Computed values

Compound & Symmetry & Case & Method & Result \\
\hline
Al$_3$NiHf$_2$ & R-3m & - & DFT (r2SCAN) & bulk elastic modulus 140 GPa \\
TaW4 & I4/m & (210) surface & DFT (r2SCAN) & work function φ 4.53 eV \\